With SevenNet-l3i5 (machine-learned potential), we obtain for IrCaS₃ [Cmcm, #63] an elastic Debye temperature of 282.1 K.